HF-mediated Si–N bond cleavage in the Si(NH2)2F-NHSiH3 cluster model of SiN_x in water, no further explicit waters, etchant at 1 mol/L, associative path
functional: ωB97M-V/C-PCM//B3LYP-D4
remark: this method missed its lab check; the change with temperature is unreliable; probably overstates the barrier, as another protonated group would leave first; ωB97M-V's Si-N barriers are far below those from measured etch rates
log10 of the pseudo-first-order Eyring rate constant per bond in s⁻¹ at 80 °C and 1 mol/L etchant: -5.8

diamond-cubic germanium [Fd-3m, no. 227], vacancy paired with an interstitial oxygen atom, at the measured lattice, charge -1, spin 1/2, about Cs symmetry, nucleus: Ge with 4 Ge at 2.46 to 2.55 Å, 5.55 Å from the atom with the most spin
functional: PBEsol on HSE06 geometries
remark: probably depends on the cell's size; sensitive to the k-mesh
integrated spin magnetization in the atom's Voronoi volume: 0.045 electrons

amorphous InGaZnO4 with a low mass density of 5.24 g cm⁻³, O atom (bonded to 2 Ga and 1 Zn; 3.13 Å from the defect) at an O vacancy (charge 0; the missing O was bonded to 2 Ga and 1 Zn; nearest metals Ga at 1.6 Å, Ga at 1.7 Å, Zn at 2.6 Å, Ga at 3.3 Å and Zn at 3.5 Å)
functional: r²SCAN
remark: not checked against measurements; a learned potential made the glass; with the core hole its sign may differ
O 1s binding energy shift in the initial-state approximation, relative to the O mean in the pristine film: 1.07 eV
initial-state oxygen 1s core-electron binding energy minus that of the same atom without the defect: 0.36 eV

Bi solute at the Σ7(321)[-111] STGB of fcc Al, replacing Al at the most compressed boundary site, coverage of one solute atom per 1.19 nm²
functional: r²SCAN
remark: this method missed its lab check
impurity segregation energy with respect to the substitutional position in bulk Al (negative = attractive): -0.33 eV

SiF2CH3* → CH3* + SiF2* on Ru/Si-terminated RuSi(110) with the CsCl structure
functional: harmonic transition-state theory on RPBE//rev-vdW-DF2
log₁₀ of the forward rate constant kf (s⁻¹) at 200 °C: 0.0
log₁₀ of the forward rate constant kf (s⁻¹) at 300 °C: 2.2
log₁₀ of the forward rate constant kf (s⁻¹) at 400 °C: 3.7
log10 of the backward rate constant in site⁻¹ s⁻¹ at 300 °C and unit coverages: 7.5

Co adatom on a free-standing 1H-MoTe2 monolayer containing a single top-layer Te vacancy
functional: RPBE on r²SCAN+rVV10 geometries
remark: the same calculation in r2SCAN+rVV10 missed its lab check
E_sheet + E_free atom − E_sheet+atom at the most stable site: 3.64 eV
transition-state energy for penetration relative to the free atom: -0.95 eV
relative energy of the deepest site (zero: adatom on pristine sheet): -2.01 eV
ETS for penetration vs. adatom on the pristine sheet: 0.68 eV

wurtzite GaN with Ca on 8.33% of the cation sites and Sn on 8.33% of the cation sites, stress-free, one quasi-random Ga40Ca4Sn4N48 cell, single domain
functional: r²SCAN+rVV10
remark: not checked against measurements
piezoelectric constant e33: 1.01 C m⁻²
piezoelectric constant e31: -0.47 C m⁻²
piezoelectric constant e15: -0.36 C m⁻²
e31,f: -0.80 C m⁻²

short-circuited ZrB2/wz-Al0.67Sc0.33N/ZrB2 heterostructure (B-terminated electrodes, all layers (0001)-oriented), 8 cation planes thick, ordered alloy with zigzag chains of the rarer cation, AlB2-type ZrB2 strained to fit the film, abrupt single-domain model, at the interface that the polarization points away from
functional: r²SCAN+rVV10
remark: not checked against measurements
out-of-plane separation Δz between the film's outermost cations and the electrode's terminating plane: 2.24 Å
electrode rumpling (first atomic layer): 0.48 Å
total Bader charge in the interface-side half of the electrode slab: 5.01 e/nm²
average net Bader charge of the outermost N in the film: -2.18 e
furthest extent of the film's nitrogen beyond its last cation layer towards the electrode: 0.49 Å

Hf0.5Zr0.5O2:Er (Pca2₁, 6.25% cation-site substitution, 1.56% of O sites vacant for charge balance), (111) epitaxial film, -2% biaxial strain, alloy modeled by one Hf15Zr15Er2O63 SQS
functional: r²SCAN+rVV10
average Bader charge per Er atom: 2.19 e
average Bader charge per Hf atom: 2.72 e
average Bader charge per Zr atom: 2.68 e
average Bader charge per O atom: -1.36 e

am-In2O3, O atom (neighbours In at 2.18 Å (which has 7 O), In at 2.18 Å (6 O), In at 2.26 Å (5 O), In at 2.28 Å (6 O)), quenched sample no. 2, free of defects, convolved with a 1 eV broadening function, energies calibrated on the observed peak of ZnO
functional: r²SCAN with half a core hole
remark: not checked against measurements; a learned potential made the glass
σ_peak (O K-edge absorption, 1st of 3 peaks): 1.13 Mb
absolute height of the 2nd of 3 peaks in the oxygen K-edge absorption spectrum: 1.09 Mb
maximum cross-section of the 3rd of 3 peaks in the O K-edge absorption spectrum: 0.83 Mb

Si0.5Ge0.5(100)-2×1 surface with one hydrogen atom bonded to each end of every dimer, (dimethylamino)trimethylsilane adsorbed, 1.22 nm² surface unit cell
functional: transition-state theory on ωB97M-V//r²SCAN+rVV10
remark: not checked against measurements; one random arrangement of the alloy
common logarithm of k_des in s⁻¹ for the molecularly adsorbed species leaving intact at 150 °C: 11.7
common logarithm of k_des in s⁻¹ for the molecularly adsorbed species leaving intact at 250 °C: 12.7

the gas-phase reaction Cu(NH2) → Cu + NH2
functional: ωB97M(2)//PBE0-D3(BJ)
remark: not checked against measurements
bond dissociation enthalpy at 298 K: 264.9 kJ/mol

gas-phase ligand-exchange reaction GeCl4 + AlH(CH3)2 → GeHCl3 + Al(CH3)2Cl
functional: PW6B95-D3(BJ)//ωB97X-D3(BJ)
remark: not checked against measurements
ΔrH(298 K): -113.6 kJ/mol

polar orthorhombic (Pca21) HfO2 with Sc on 6.25% of the cation sites and compensating vacancies on 1.56% of the O sites, (111) film at -1% biaxial strain, one quasi-random Hf30Sc2O63 cell, single domain, axis 1 the long one and 3 along the polarization as counted from fluorite
functional: PBEsol
remark: not checked against measurements
piezoelectric constant e33: -1.26 C m⁻²
piezoelectric constant e31: -1.11 C m⁻²
piezoelectric constant e32: -1.30 C m⁻²
piezoelectric constant e15: -0.14 C m⁻²
piezoelectric constant e24: 0.67 C m⁻²

wurtzite AlN with Mg on 12.5% of the cation sites and Sn on 12.5% of the cation sites, stress-free, one quasi-random Al36Mg6Sn6N48 cell, single domain
functional: r²SCAN+rVV10
remark: not checked against measurements
piezoelectric constant e33: 1.63 C m⁻²
piezoelectric constant e31: -0.65 C m⁻²
piezoelectric constant e15: -0.35 C m⁻²
e31,f: -1.18 C m⁻²

4H-silicon carbide [P63mc, no. 186], interstitial oxygen atom paired with an interstitial oxygen atom, 4H polytype, charge +1, spin 1/2, about Cs symmetry, nucleus: C with 1 O at 1.39 Å and 2 Si at 1.81 Å, with the most spin
functional: HSE06
remark: this charge is never the stable one
¹³C Fermi contact term a: 106 MHz
¹³C anisotropic hyperfine parameter b (A∥ = a + 2b): 74.8 MHz
integrated spin magnetization in the atom's Voronoi volume: 0.711 electrons
Ns↑ − Ns↓ in the atom's PAW sphere: 0.028 electrons
integrated p spin density inside the atomic PAW sphere: 0.400 electrons

B-O bond-breaking reaction in wet etching of borosilicate glass (modeled as a B(OH)2-OSi(OH)3 cluster) by aqueous H2SO4, microsolvated by 3 additional H2O, c(preassociated etchant) = 1 mol/L, associative path
functional: ωB97M-V/C-PCM//B3LYP-D4
remark: this method missed its lab check
ΔG‡ at 25 °C (maximum rise in G from the reactants or any prior minimum): 59.6 kJ/mol
log10 of the Eyring rate constant per bond (s⁻¹) at 25 °C and 1 M preassociated etchant: 2.3

Mn grain boundary diffusion along the Σ9 (221)[1-10] symmetric tilt boundary in fcc Cu
functional: PBEsol
remark: the same calculation in r2SCAN missed its lab check
substitutional Mn energy relative to the most stable Mn site there: 0.00 eV
energy of the Mn–vacancy pair on the Cu lattice sites above the Mn ground-state configuration there: 0.37 eV
relative stability of the Mn interstitial/interstitialcy (energy above the lowest-energy Mn state there): 0.92 eV

gaseous MoH(N(CH3)2)Cp2
functional: ωB97X-D3(BJ)
dipole moment: 2.07 D

clean Cu(111) compared with amorphous SiO2 with an OH density of 4.1 nm⁻², initial uptake of dichlorobis(cyclopentadienyl)hafnium after the inhibitor bis(dimethylamino)dimethylsilane (100 Pa; a full layer wherever it stays), partial pressure of the precursor: 10 Pa
functional: transition-state theory on optB88-vdW//r²SCAN+rVV10 (no better than guessing on published processes)
remark: r2SCAN+rVV10 missed its lab check on sticking probabilities; first steps on ideal surfaces, not a film's selectivity; one patch of a glass that a learned potential made; the limits are for a further step that takes 1 s or no time; the reference surface relaxed to a lower form; the slab has a lower form; this approach missed its lab check on selectivity; uptake on Cu(111) may be too high; uptake on SiO2 may be too high
lower bound on log10(r_uptake on Cu(111) / r_uptake on SiO2) at 150 °C: 6.1
lower bound on log10(r_uptake on Cu(111) / r_uptake on SiO2) at 250 °C: 3.0
lower bound on log10(r_uptake on Cu(111) / r_uptake on SiO2) at 350 °C: 2.7
maximum log10 ratio of uptake rates, Cu(111) over SiO2, at 150 °C (upper bound): 13.3
maximum log10 ratio of uptake rates, Cu(111) over SiO2, at 250 °C (upper bound): 11.1
maximum log10 ratio of uptake rates, Cu(111) over SiO2, at 350 °C (upper bound): 9.7

organosilicate glass (SiCOH) with CH2 as a quarter of its bridges (modelled as Si32C16O48H32), one CO2 molecule, at one cell's bottleneck, in a ring of 7 Si and 7 O atoms, centred 2.45 Å from the nearest atom of the undisturbed glass, closest contact O to H 2.58 Å
functional: transition-state theory on r²SCAN+rVV10
remark: not checked against measurements; the glass is a bond-switching model; may hold only below about 10^4 Pa; uncertain by an order of magnitude or more; a real film may be far more permeable
log_10 of the 25 °C dilute-gas permeability through that cell, expressed in mol s⁻¹ m⁻¹ Pa⁻¹: -17.8

gas-phase dissociative ionization e⁻ + SiPhCl3 → SiCl3⁺ + Ph + 2 e⁻
functional: r²SCAN-D4//ωB97X-D3(BJ)
remark: not checked against measurements
thermochemical threshold Eth(0 K): 11.99 eV

ζ-niobium pentoxide, tungsten-for-niobium substitution
functional: HSE06
remark: a lower state may be missing; a further charge may be stable
highest thermodynamically stable charge state: 1 e

C40 niobium disilicide [P6222, no. 180], geometry optimized at the r²SCAN level
functional: PBEsol
G/A (ballistic) across (0001): 0.359 ×10¹⁵ S/m²
G/A (ballistic) across (10-10): 0.355 ×10¹⁵ S/m²
G/A (ballistic) across (11-20): 0.365 ×10¹⁵ S/m²
G/A (ballistic) across (10-11): 0.382 ×10¹⁵ S/m²